| crystal | symmetry | case | theory | remark | result |
|---|---|---|---|---|---|
| Sc2Mg2Cu2AuZn | P-4m2 | neutral Cu vacancy, site 1a at 0 0 0, Cu-rich | r2SCAN | - | unrelaxed formation energy 0.65 eV; change of net moment 0.0 μB |
| YbAgO2 | R-3m | (0001) surface, ending in half a plane of Ag over O, from the bulk band edges | r2SCAN | - | ionization potential 4.0 eV |
| monoclinic SrCa₅S₆ | C2/m | missing S atom, crystallographic position 8j, x/a = 0.24, y/b = 0.33, z/c = 0.75 | DD-RSH-CAM | further charges may be stable | transition level above valence band (+2/+1) 2.23 eV; transition level below conduction band (+2/+1) 2.00 eV; transition level above valence band (+1/0) 3.32 eV; transition level below conduction band (+1/0) 0.91 eV |
| Y2O3 | Ia-3 | Zn migration by the interstitial mechanism, bixbyite, charge +2 | r2SCAN | - | migration barrier (in all three dimensions) 0.72 eV |
| orpiment (diarsenic trisulfide) | - | Cr replacing As, Wyckoff site 4e at 0.38, 0.18, 0.01, growth conditions giving the lowest defect formation energy | r2SCAN+rVV10 with HSE06 band edges | - | formation energy with Fermi level in mid gap 1.72 eV |
| monoclinic HfO2 | P21/c | Al on Hf's site next to Ba on Hf's site | HSE06 | the host may rearrange around Al_Hf–Ba_Hf(-1) | net spin moment (charge -1) 0 μB |
| sphene (calcium titanium silicate) | C2/c | Al replacing Ti | r2SCAN with HSE06 band edges | - | zero phonon line (electron capture at charge 0) 3.47 eV; relaxation energy (electron capture at charge 0) 1.57 eV; mean phonon energy (electron capture at charge 0) 70 meV; lower bound on the Huang Rhys factor (electron capture at charge 0) 22.3; classical barrier to nonradiative capture (electron capture at charge 0) 0.57 eV; emission peak if radiative (electron capture at charge 0) 1.90 eV |
| α-quartz germanium oxide | P3₁21 | interstitial Ca diffusion, q = +2 | r2SCAN | - | migration barrier (along [0 0 1]) 0.34 eV; upper bound on the migration barrier (in all three dimensions) 1.76 eV |
| tetragonal Sc₄GeS₃ | I4/mmm | (001) surface plane, Sc₂S₂ termination above Sc₂GeS | r2SCAN | - | work function 2.7 eV |
| bixbyite indium sesquioxide | - | defect pair of a missing O atom and Ga replacing In | r2SCAN | - | lowest energy found relative to the nearest pair (charge +2, 4.78 Å apart) 0.61 eV; lowest energy found relative to the nearest pair (charge +2, 4.98 Å apart) 0.27 eV |
| tetragonal YAgTe₂ | P4̄2₁m | Zr replacing Y | HSE06 | - | transition level above valence band (+1/0) 0.71 eV; transition level below conduction band (+1/0) 0.74 eV |
| tetragonal yttrium thiophosphate (YPS₄) | I4₁/acd | F replacing S, 32g site at (0.09, 0.11, 0.0), under growth conditions most favorable to the defect | r2SCAN with HSE06 band edges | - | formation energy with Fermi level in mid gap 1.27 eV |